{"formula": "Ni(cyclo[CCHCHCHCH])(CH2CHCH2) adsorbed on Ni-terminated δ-Ni2Si(100) (axes b < a < c)", "xc": "rev-vdW-DF2", "net Bader charge of the adsorbate [e]": -0.67, "ΔWF on adsorption, 1.05 nm² per adsorbate [eV]": -0.75, "largest harmonic frequency of the adsorbed species [cm-1]": 3103}
{"formula": "pyridine adsorbed on fluorinated wurtzite ZnO(10-10), with 11.9 F per nm²", "case": "associative (non-dissociative) adsorption at 0.75 nm⁻²", "xc": "r²SCAN+rVV10", "remark": "the surface is metastable, as it has a lower form; a bond of the surface opens", "net Bader charge of the adsorbate [e]": 0.17, "adsorption-induced change in vacuum level, ΔE_vac [eV]": -1.41}
{"formula": "SiH(NMe2)3 adsorbed on TiN(111), with a full layer of O in the places of the next N, and H on one O in three", "case": "associative (non-dissociative) adsorption at 1.08 nm⁻²", "xc": "r²SCAN+rVV10", "remark": "an idealized termination", "net Bader charge of the adsorbate [e]": 0.10, "adsorbate-induced work function change [eV]": -0.33}
{"formula": "N(CH3)2 adsorbed on Si/Ti-terminated Ti5Si3(0001)", "xc": "rev-vdW-DF2", "remark": "the program warned about an electronic state", "net Bader charge of the adsorbate [e]": -0.66, "ΔWF on adsorption, 1.44 nm² per adsorbate [eV]": -0.60, "largest harmonic frequency of the adsorbed species [cm-1]": 2961}
{"formula": "AlHMe2 adsorbed on amorphous SiO2 with 4.1 OH per nm²", "case": "associative (non-dissociative) adsorption at 0.69 nm⁻²", "xc": "r²SCAN+rVV10", "remark": "one small patch, and a learned potential made the glass; the surface is metastable, as it has a lower form; at best metastable, as a reacted form is lower in r2SCAN+rVV10", "net Bader charge of the adsorbate [e]": 0.07, "adsorption-induced change in vacuum level, ΔE_vac [eV]": 0.47}
{"formula": "atomic H adsorbed on Mo(110) precovered with 2.3 PhEt per nm²", "case": "1.75 nm² cell, PhEt: ethylbenzene", "xc": "rev-vdW-DF2", "net Bader charge of the adsorbate [e]": -0.46, "change in work function due to adsorption [eV]": 0.02, "largest harmonic frequency of the adsorbed species [cm-1]": 1236}
{"formula": "CH3O adsorbate on IrSi(011) with Si termination, indexed with axes b < a < c", "xc": "rev-vdW-DF2", "net Bader charge of the adsorbate [e]": -0.79, "ΔWF on adsorption, 1.57 nm² per adsorbate [eV]": -0.10, "largest harmonic frequency of the adsorbed species [cm-1]": 3019}
{"formula": "adsorbed SiHOCH(CH3)2 on the Si termination of C49-TiSi2(021) (indexed with a < c < b)", "xc": "rev-vdW-DF2", "remark": "the surface itself rearranges", "net Bader charge of the adsorbate [e]": -0.22, "ΔWF on adsorption, 1.36 nm² per adsorbate [eV]": -0.57, "largest harmonic frequency of the adsorbed species [cm-1]": 3019}